Calculated properties

r2SCAN+rVV10 shifted to the HSE06 gap run on RbSO2Br (space group Pmmn, orthorhombic) finished: refractive index at long wavelengths = 1.96, electronic permittivity = 3.83, refractive index at 589 nm = 2.24, birefringence at long wavelengths = 0.660, birefringence at 589 nm = 1.225, onset of direct absorption at 1 per μm = 2.71 eV